Q: What does MACE-MPA-0 (machine-learned potential) give for Ba$_2$TiNbO$_6$ [P4/mmm]?
A: The Hill shear modulus is 87.55 GPa, the modulus of elasticity (Hill average) is 221.7 GPa, the elastic tensor component C$_{11}$ is 285.7 GPa, the elastic tensor component C$_{12}$ is 96.83 GPa, the elastic tensor component C$_{13}$ is 98.67 GPa and the elastic tensor component C$_{33}$ is 262.9 GPa.

Q: What does DFT (PBEsol) give for Cu$_3$TeSe$_3$Br [R3m]?
A: The Hill shear modulus is 11.99 GPa, the modulus of elasticity (Hill average) is 33.30 GPa, the elastic tensor component C$_{11}$ is 77.58 GPa, the elastic tensor component C$_{12}$ is 33.65 GPa and the elastic tensor component C$_{13}$ is 33.59 GPa.

Q: What does MACE-MPA-0 (machine-learned potential) give for ScHfYTi$_5$ [Amm2]?
A: The Hill shear modulus is 34.29 GPa, the modulus of elasticity (Hill average) is 91.10 GPa, the ν$_{VRH}$ is 0.329, the polycrystalline P-wave velocity is 4.836 km/s, the polycrystalline transverse sound velocity is 2.444 km/s and the Θ$_D$ (elastic) is 300.8 K.

Task: estimate the PET-OMAD-S (machine-learned potential) result for ZrAgAl [P$\bar{6}$2m].
Answer: Hill shear modulus 52.05 GPa, modulus of elasticity (Hill average) 136.1 GPa, elastic tensor component C$_{11}$ 178.2 GPa, elastic tensor component C$_{12}$ 72.85 GPa, elastic tensor component C$_{13}$ 100.5 GPa and elastic tensor component C$_{33}$ 155.3 GPa

Task: estimate the MACE-MPA-0 (machine-learned potential) result for Rh$_2$PbAs [Pmc2$_1$].
Answer: Hill shear modulus 34.85 GPa, modulus of elasticity (Hill average) 93.72 GPa, ν$_{VRH}$ 0.344, polycrystalline P-wave velocity 3.697 km/s, polycrystalline transverse sound velocity 1.801 km/s and Θ$_D$ (elastic) 226.3 K

Task: estimate the PET-OMat-S+D3(BJ) (machine-learned potential) result for MgZnHg$_4$S$_6$ [Cm].
Answer: Hill shear modulus 17.95 GPa, modulus of elasticity (Hill average) 48.90 GPa, ν$_{VRH}$ 0.362, polycrystalline P-wave velocity 3.650 km/s, polycrystalline transverse sound velocity 1.696 km/s and Θ$_D$ (elastic) 197.0 K

Task: estimate the PET-OMat-S (machine-learned potential) result for Co$_6$Ag$_2$FeNi [Amm2].
Answer: Hill shear modulus 39.57 GPa, modulus of elasticity (Hill average) 104.4 GPa, ν$_{VRH}$ 0.319, polycrystalline P-wave velocity 4.060 km/s, polycrystalline transverse sound velocity 2.094 km/s and Θ$_D$ (elastic) 300.1 K

Q: What does DFT (PBEsol) give for La$_2$TaN$_3$O [Immm]?
A: The Hill shear modulus is 96.04 GPa, the modulus of elasticity (Hill average) is 246.8 GPa, the ν$_{VRH}$ is 0.285, the polycrystalline P-wave velocity is 6.161 km/s and the polycrystalline transverse sound velocity is 3.380 km/s.

Task: estimate the PET-OMat-S (machine-learned potential) result for La$_8$W$_2$Te$_4$SeS [C2/m] (using the La$_8$Sb$_2$Te$_4$SeS cell parameters).
Answer: Hill shear modulus 20.16 GPa, modulus of elasticity (Hill average) 52.92 GPa, ν$_{VRH}$ 0.313, polycrystalline P-wave velocity 3.325 km/s, polycrystalline transverse sound velocity 1.736 km/s and Θ$_D$ (elastic) 181.0 K

Task: estimate the r2SCAN meta-GGA result for Ag$_2$AuGaF$_6$ [C2/m].
Answer: Hill shear modulus 17.79 GPa, modulus of elasticity (Hill average) 48.43 GPa, ν$_{VRH}$ 0.361, polycrystalline P-wave velocity 3.395 km/s and polycrystalline transverse sound velocity 1.583 km/s

Task: estimate the SevenNet-0 (machine-learned potential) result for CdCr$_2$TiO$_6$ [R3].
Answer: Hill shear modulus 57.78 GPa, modulus of elasticity (Hill average) 154.9 GPa, elastic tensor component C$_{11}$ 259.7 GPa, elastic tensor component C$_{12}$ 145.2 GPa, elastic tensor component C$_{13}$ 112.4 GPa and elastic tensor component C$_{33}$ 213.6 GPa

Q: What does DFT (PBEsol) give for FeBi$_2$F$_8$ [C2/m]?
A: The Hill shear modulus is 25.82 GPa, the modulus of elasticity (Hill average) is 69.35 GPa, the maximum atom-resolved spin moment is 3.427 μB, the ν$_{VRH}$ is 0.343, the polycrystalline P-wave velocity is 4.060 km/s and the polycrystalline transverse sound velocity is 1.986 km/s.

Q: What does PET-MAD-S 1.6 (machine-learned potential) give for K$_3$Rb$_3$H$_4$Cl$_2$ [C2]?
A: The Hill shear modulus is 9.77 GPa, the modulus of elasticity (Hill average) is 23.96 GPa, the ν$_{VRH}$ is 0.226, the polycrystalline P-wave velocity is 3.540 km/s, the polycrystalline transverse sound velocity is 2.107 km/s and the Θ$_D$ (elastic) is 228.2 K.

Q: What does SevenNet-l3i5 (machine-learned potential) give for La$_4$Pt$_2$Pd$_2$As$_3$P [Cm] (Cm atomic arrangement)?
A: The Hill shear modulus is 31.62 GPa, the modulus of elasticity (Hill average) is 85.39 GPa, the highest phonon frequency at q = 0 for the cell used in the calculation is 266.6 cm^-1, the E − E(Imm2 ordering) is -5.849 meV atom⁻¹, the ν$_{VRH}$ is 0.350 and the polycrystalline P-wave velocity is 3.965 km/s.

Task: estimate the PET-OMat-S (machine-learned potential) result for SrAuP [I-4m2].
Answer: Hill shear modulus 28.81 GPa, modulus of elasticity (Hill average) 74.82 GPa, elastic tensor component C$_{11}$ 105.9 GPa, elastic tensor component C$_{12}$ 38.48 GPa, elastic tensor component C$_{13}$ 40.14 GPa and elastic tensor component C$_{33}$ 108.1 GPa

Task: estimate the PET-OMat-S (machine-learned potential) result for MnIrCoAl [P4/nmm].
Answer: Hill shear modulus 81.91 GPa, modulus of elasticity (Hill average) 216.0 GPa, elastic tensor component C$_{11}$ 338.7 GPa, elastic tensor component C$_{12}$ 99.01 GPa, elastic tensor component C$_{13}$ 161.7 GPa and elastic tensor component C$_{33}$ 261.3 GPa

Q: What does SevenNet-l3i5 (machine-learned potential) give for CeSeF [P6$_3$/mmc]?
A: The Hill shear modulus is 39.66 GPa, the modulus of elasticity (Hill average) is 100.7 GPa, the elastic tensor component C$_{11}$ is 147.5 GPa, the elastic tensor component C$_{12}$ is 75.49 GPa, the elastic tensor component C$_{13}$ is 32.65 GPa and the elastic tensor component C$_{33}$ is 104.8 GPa.

Task: estimate the r2SCAN meta-GGA result for Li$_3$AgLu$_4$Se$_8$ [P$\bar{3}$m1].
Answer: Hill shear modulus 26.81 GPa, modulus of elasticity (Hill average) 68.18 GPa, elastic tensor component C$_{11}$ 108.7 GPa, elastic tensor component C$_{12}$ 34.24 GPa and elastic tensor component C$_{13}$ 19.37 GPa

Task: estimate the MACE-MPA-0 (machine-learned potential) result for TiSi3VC5 [P3m1].
Answer: Hill shear modulus 79.13 GPa, modulus of elasticity (Hill average) 206.3 GPa, elastic tensor component C$_{11}$ 313.6 GPa, elastic tensor component C$_{12}$ 120.5 GPa, elastic tensor component C$_{13}$ 97.43 GPa and elastic tensor component C$_{33}$ 317.1 GPa

Task: estimate the PET-OMAD-S (machine-learned potential) result for Cd$_2$Zn$_3$S$_4$Te [R3m].
Answer: Hill shear modulus 20.17 GPa, modulus of elasticity (Hill average) 54.45 GPa, elastic tensor component C$_{11}$ 85.83 GPa, elastic tensor component C$_{12}$ 46.27 GPa, elastic tensor component C$_{13}$ 40.51 GPa and elastic tensor component C$_{33}$ 121.1 GPa

Task: estimate the PET-OMat-S (machine-learned potential) result for Ni6InSb [P4/mmm].
Answer: Hill shear modulus 73.32 GPa, modulus of elasticity (Hill average) 192.0 GPa, elastic tensor component C$_{11}$ 237.0 GPa, elastic tensor component C$_{12}$ 135.6 GPa, elastic tensor component C$_{13}$ 131.8 GPa and elastic tensor component C$_{33}$ 237.0 GPa

Q: What does PET-OMat-S+D3(BJ) (machine-learned potential) give for K2Sb2TeSe3 [P1]?
A: The Hill shear modulus is 7.53 GPa, the modulus of elasticity (Hill average) is 19.55 GPa, the ν$_{VRH}$ is 0.297, the polycrystalline P-wave velocity is 2.475 km/s, the polycrystalline transverse sound velocity is 1.329 km/s and the Θ$_D$ (elastic) is 137.2 K.

Task: estimate the SevenNet-0 (machine-learned potential) result for Mo$_4$Ir$_2$PtAg [Pmm2].
Answer: Hill shear modulus 56.87 GPa, modulus of elasticity (Hill average) 159.8 GPa, ν$_{VRH}$ 0.405, polycrystalline P-wave velocity 4.980 km/s, polycrystalline transverse sound velocity 1.990 km/s and Θ$_D$ (elastic) 269.3 K

Q: What does MACE-MPA-0 (machine-learned potential) give for TiNiB [P-3m1]?
A: The Hill shear modulus is 82.31 GPa, the modulus of elasticity (Hill average) is 214.6 GPa, the elastic tensor component C$_{11}$ is 286.6 GPa, the elastic tensor component C$_{12}$ is 93.23 GPa, the elastic tensor component C$_{13}$ is 134.8 GPa and the elastic tensor component C$_{33}$ is 361.1 GPa.